Computed values

HSE06 ΔSCF on r²SCAN+rVV10 geometries run on amorphous SiO2 surface at a coverage of 4.1 OH per nm², C atom (in C12H33HfN4; bonded to 3 H and C; C-C 1.52 Å) of reacted Hf(NEtMe)4 (turned into C12H33HfN4 (with H from the slab, on O)), adsorption density 0.69 nm⁻² (remark: not checked against measurements; one small patch, and a learned potential made the glass; the surface is metastable, as it has a lower form; other products may be lower) finished: C 1s binding energy shift relative to C bonded to 3 H and one C in gas-phase Hf(NEtMe)4 = 0.07 eV
r²SCAN ΔSCF on r²SCAN+rVV10 geometries run on structurally distorted (100)-oriented cubic TaN with a bare surface, C atom (in C2H3O; bonded to O and C, and to Ta of the surface) of reacted acetic acid (split into C2H3O (on Ta) and OH (on Ta)), adsorption density 0.65 nm⁻² (remark: not checked against measurements; the thin slab distorts; the surface is metastable, as it has a lower form; the slab is probably too thin, so it may be 0.4 eV off; other products may be lower) finished: C 1s core-level shift (CLS) referenced to C with 2 O and one C as neighbors in the free AcOH molecule, with the surface's pre-adsorption work function added = -7.56 eV, initial-state component of the C 1s binding-energy shift with respect to C bonded to 2 O and another C in the free AcOH molecule (vacuum-referenced by adding the adsorbate-free surface's work function) = -2.17 eV, screening contribution to the C 1s binding energy shift with respect to C bound to 2 O and C in gaseous AcOH (adsorbate-free surface work function added) = -5.39 eV
PBEsol ΔSCF on r²SCAN+rVV10 geometries run on clean (110) surface of RuAl, C atom (bonded to H and 2 C, and to 2 Ru of the surface; one of 2 alike) of intact adsorbed MgCp2, adsorption density 1.00 nm⁻² (remark: not checked against measurements; partly dissociated, with a bond stretched by over 18%; at best metastable, as a reacted form is lower) finished: core-level C 1s binding-energy shift (relative to C bonded to H, 2 C and Mg in gaseous MgCp2, after adding the adsorbate-free surface's work function) = -0.52 eV
HSE06 ΔSCF on r²SCAN geometries run on α-Al2O3 [R-3c], C–Cl defect pair (C_O–Cl_O), charge +1, atom: C with 4 Al at 1.97 to 2.08 Å and 1 Cl at 1.99 Å, part of the defect (remark: such values missed their lab check) finished: ΔEB(C 1s) relative to C_Al (q = +1) = -8.27 eV
HSE06 ΔSCF on r²SCAN+rVV10 geometries run on amorphous HfO2 surface at a coverage of 6.7 OH per nm², C atom (bonded to 2 H and 2 C; one of 2 alike) of intact adsorbed trimethyl(pyrrolidino)silane, adsorption density 0.84 nm⁻² (remark: not checked against measurements; one small patch, and a learned potential made the glass) finished: core-level C 1s binding-energy shift (relative to C bonded to 2 H and 2 C in gaseous SiMe3(NC4H8)) = -0.85 eV
RPBE ΔSCF on r²SCAN+rVV10 geometries run on pristine tungsten (110) substrate, C atom (in C8H10O2Ru; bonded to 2 H, C and Ru; one of 2 alike) of the adsorbed product of the step Ru(dmbd)(CO)3 → Ru(dmbd)(CO)2* + CO* (dmbd = 2,3-dimethylbutadiene), adsorption density 0.88 nm⁻² (remark: not checked against measurements; the product may have lower forms) finished: core-level C 1s binding-energy shift (relative to C bonded to 2 H, C and Ru in gaseous Ru(dmbd)(CO)3, after adding the adsorbate-free surface's work function) = -1.70 eV
r²SCAN ΔSCF on r²SCAN+rVV10 geometries run on monoclinic ZrO2(-111) hydroxylated to 4.5 bridged OH groups/nm², C atom (in C4H9S; bonded to 2 H, C and S) of reacted BuSH (split into C4H9S (on Zr) and H (on O)), adsorption density 0.75 nm⁻² (remark: not checked against measurements; other products may be lower) finished: core-level C 1s binding-energy shift (relative to C bonded to 2 H, C and S in gaseous BuSH) = -1.93 eV, initial-state part of the C 1s shift (relative to C bonded to 2 H, C and S in gaseous BuSH) = -0.56 eV, final-state (screening) part of the C 1s shift (relative to C bonded to 2 H, C and S in gaseous BuSH) = -1.37 eV
HSE06 ΔSCF on r²SCAN+rVV10 geometries run on amorphous InGaZnO4 surface at a coverage of 6.9 OH per nm², C atom (bonded to 3 H and Ga; one of 3 alike) of intact adsorbed GaMe3, adsorption density 0.86 nm⁻² (remark: not checked against measurements; one small patch, and a learned potential made the glass; the surface is metastable, as it has a lower form; at best metastable, as a reacted form is lower) finished: C 1s XPS chemical shift vs. gas-phase Ga(CH3)3 (C bonded to 3 H and Ga) = -1.31 eV
RPBE ΔSCF on r²SCAN+rVV10 geometries run on Ru(0001)-(2×2) with 0.25 ML of O in hcp sites, C atom (bonded to 4 C) of intact adsorbed tBuCOOH, adsorption density 0.99 nm⁻² (remark: not checked against measurements; the hole is probably overscreened in this small cell) finished: core-level C 1s binding-energy shift (relative to C bonded to 4 C in gaseous tBuCOOH, after adding the adsorbate-free surface's work function) = -0.54 eV
r²SCAN ΔSCF on r²SCAN+rVV10 geometries run on Ir(111), with a quarter layer of O in fcc hollows (2×2), C atom (in C6H14NSi; bonded to 3 H and C; one of 4 alike) of reacted SiH3(NiPr2) (split into C6H14NSi (on Ir and O), 2 × H (on Ir) and OH (with O from the slab, with no bond to the surface)), coverage 0.98 per nm² (remark: not checked against measurements; other products may be lower) finished: C 1s core-level shift (CLS) referenced to C with 3 H and one C as neighbors in the free SiH3(NiPr2) molecule, with the surface's pre-adsorption work function added = -0.92 eV, initial-state component of the C 1s binding-energy shift with respect to C bonded to 3 H and another C in the free SiH3(NiPr2) molecule (vacuum-referenced by adding the adsorbate-free surface's work function) = 0.74 eV, screening contribution to the C 1s binding energy shift with respect to C bound to 3 H and C in gaseous SiH3(NiPr2) (adsorbate-free surface work function added) = -1.66 eV
r²SCAN ΔSCF on HSE06 geometries run on SiO2 layer on the 4H-SiC(1-100) surface, C atom (bonded to 3 Si at 1.78 to 1.79 Å; 0.0 Å from the defect's centre; 0.2 Å into the 4H-SiC from the interface) at a C dangling bond (backed by three Si) (charge -1; 0.2 Å into the 4H-SiC from the interface) in a stack (remark: atoms' shifts narrowly missed their lab check; one small model of the interface) finished: C 1s BE shift (reference: mean peak position inside defect-free 4H-SiC) = -2.25 eV
r²SCAN ΔSCF on r²SCAN+rVV10 geometries run on AlN(10-10), with one OH on each top Al and one H on each top N, C atom (in C6H18HfN3; bonded to 3 H and N; one of 6 alike) of the adsorbed product of the step O-H* + Hf(NMe2)4 → O-Hf(NMe2)3* + HNMe2, coverage 1.08 per nm² (remark: not checked against measurements; the surface is metastable, as it has a lower form; the product may have lower forms) finished: C 1s XPS chemical shift vs. C bonded to 3 H and one N in gaseous tetrakis(dimethylamido)hafnium = -1.17 eV, initial-state (IS) shift of the C 1s core-electron binding energy from that of C attached to 3 H and N in gaseous Hf[N(CH₃)₂]₄ = -0.27 eV, final-state relaxation part of the C 1s chemical shift relative to C bonded to 3 H and one N in an isolated Hf(NMe2)4 molecule = -0.90 eV
r²SCAN ΔSCF on r²SCAN+rVV10 geometries run on Si(100)-(2×1) with two Cl atoms per dimer, one at each end, C atom (in C2H5; bonded to 2 H and C, and to Si of the surface) of reacted AlEt3 (split into C4H10AlCl (with Cl from the slab, with no bond to the surface) and C2H5 (on Si)), adsorption density 0.85 nm⁻² (remark: not checked against measurements; other products may be lower) finished: carbon 1s core-electron binding energy shift (ΔCEBE) from C bonded to 2 H, C and Al in an isolated Al(C₂H₅)₃ molecule = -0.40 eV, initial-state part of the C 1s shift (relative to C bonded to 2 H, C and Al in gaseous AlEt3) = 1.49 eV, final-state (screening) part of the C 1s shift (relative to C bonded to 2 H, C and Al in gaseous AlEt3) = -1.89 eV
r²SCAN ΔSCF on r²SCAN+rVV10 geometries run on pristine aluminum (111) substrate, C atom (bonded to 2 H, C and S) of intact adsorbed EtSH, adsorption density 0.91 nm⁻² (remark: not checked against measurements) finished: core-level C 1s binding-energy shift (relative to C bonded to 2 H, C and S in gaseous EtSH, after adding the adsorbate-free surface's work function) = -1.58 eV, initial-state part of the C 1s shift (relative to C bonded to 2 H, C and S in gaseous EtSH, after adding the adsorbate-free surface's work function) = 1.01 eV, final-state (screening) part of the C 1s shift (relative to C bonded to 2 H, C and S in gaseous EtSH, after adding the adsorbate-free surface's work function) = -2.59 eV
r²SCAN ΔSCF on r²SCAN+rVV10 geometries run on (111) facet of MgO, hydroxylated to 13.1 bridging OH per nm², C atom (in C2H5S, which has no bond to the surface; bonded to 2 H, C and S) of the adsorbed product of the step OH* + EtSH → SEt* + H2O, adsorption density 1.09 nm⁻² (remark: not checked against measurements; the product may have lower forms) finished: core-level C 1s binding-energy shift (relative to C bonded to 2 H, C and S in gaseous EtSH) = -3.29 eV, initial-state part of the C 1s shift (relative to C bonded to 2 H, C and S in gaseous EtSH) = -1.97 eV, final-state (screening) part of the C 1s shift (relative to C bonded to 2 H, C and S in gaseous EtSH) = -1.32 eV
RPBE ΔSCF on r²SCAN+rVV10 geometries run on bare Cu(111), C atom (bonded to 2 H, C and S) of intact adsorbed BuSH, coverage 1.14 per nm² (remark: not checked against measurements) finished: core-level C 1s binding-energy shift (relative to C bonded to 2 H, C and S in gaseous BuSH, after adding the adsorbate-free surface's work function) = -1.28 eV
HSE06 ΔSCF on r²SCAN geometries run on 4H-CSi, Ru interstitial, 4H polytype, charge -2, atom: C with 4 Si at 1.74 to 2.02 Å and 1 Ru at 2.09 Å, 2.1 Å from the defect (remark: such values missed their lab check) finished: C 1s core-level shift relative to the same site in the perfect crystal = -1.09 eV, C 1s binding energy minus its site-averaged value in the defect-free lattice = -1.06 eV
r²SCAN ΔSCF on r²SCAN+rVV10 geometries run on pristine cobalt (0001) substrate, C atom (bonded to O and Mo, and to 2 Co of the surface) of intact adsorbed Mo(CO)6, adsorption density 1.19 nm⁻² (remark: not checked against measurements; at best metastable, as a reacted form is lower) finished: C 1s core-level shift (work function of the adsorbate-free surface added) with respect to C bound to O and Mo in gaseous molybdenum hexacarbonyl = -2.75 eV, initial-state part of the C 1s shift (relative to C bonded to O and Mo in gaseous hexacarbonylmolybdenum, after adding the adsorbate-free surface's work function) = 0.32 eV, final-state (screening) part of the C 1s shift (relative to C bonded to O and Mo in gaseous hexacarbonylmolybdenum, after adding the adsorbate-free surface's work function) = -3.07 eV
r²SCAN ΔSCF run on beta-N4Si3, C–P defect pair (C_N–P_Si), charge 0, on the N site with 3 Si at 1.73 to 1.74 Å, atom: C with 1 P at 1.66 Å and 2 Si at 1.77 to 1.78 Å, part of the defect (remark: such values missed their lab check) finished: ΔEB(C 1s) relative to C_Si (q = 0) = -7.44 eV, initial-state term of ΔEB(C 1s) (reference: C on the Si site, defect charge 0) = -7.25 eV, core-hole screening contribution to the C 1s binding-energy shift with respect to substitutional C_Si with charge 0 = -0.19 eV
r²SCAN ΔSCF on r²SCAN+rVV10 geometries run on pristine molybdenum (110) substrate, C atom (bonded to 3 H and Si; one of 2 alike) of intact adsorbed SiMe2(NMe2)2, adsorption density 0.89 nm⁻² (remark: not checked against measurements; at best metastable, as a reacted form is lower; the hole is probably overscreened in this small cell) finished: vacuum-referenced C 1s binding-energy shift (work function of the adsorbate-free surface added) vs. gas-phase SiMe2(NMe2)2 (C bonded to 3 H and Si) = -0.21 eV, final-state (screening) part of the C 1s shift (relative to C bonded to 3 H and Si in gaseous SiMe2(NMe2)2, after adding the adsorbate-free surface's work function) = -2.32 eV
r²SCAN ΔSCF on r²SCAN+rVV10 geometries run on clean (110) surface of NiAl, C atom (bonded to H and C, and to Al and 2 Ni of the surface; one of 2 alike) of intact adsorbed C2H2, adsorption density 1.08 nm⁻² (remark: not checked against measurements) finished: ΔBE(C 1s) vs. C bonded to H and C in C2H2(g), adsorbate-free work function added = -3.04 eV, initial-state part of the C 1s shift (relative to C bonded to H and C in gaseous C2H2, after adding the adsorbate-free surface's work function) = 1.22 eV, final-state (screening) part of the C 1s shift (relative to C bonded to H and C in gaseous C2H2, after adding the adsorbate-free surface's work function) = -4.26 eV
PBEsol ΔSCF on r²SCAN+rVV10 geometries run on clean (100) surface of TiN, C atom (in C4F5; bonded to C and 2 F; one of 2 alike) of reacted hexafluorobutadiene (split into C4F5 (on Ti) and F (on Ti)), adsorption density 0.86 nm⁻² (remark: not checked against measurements; other products may be lower) finished: C 1s core-level shift (CLS) referenced to C with 2 F and one C as neighbors in the free C4F6 molecule, with the surface's pre-adsorption work function added = -4.81 eV
PBEsol ΔSCF on r²SCAN+rVV10 geometries run on clean Ge(100)-p(2×2) surface with asymmetric dimers, C atom (in CO; bonded to O, and to Ge of the surface) of reacted Mo(CO)6 (split into C5MoO5 (on Ge) and CO (on Ge)), adsorption density 0.78 nm⁻² (remark: not checked against measurements; other products may be lower; less sure, as electrons probably drifted into a level that the hole pulls down) finished: core-level C 1s binding-energy shift (relative to C bonded to O and Mo in gaseous hexacarbonylmolybdenum) = -2.10 eV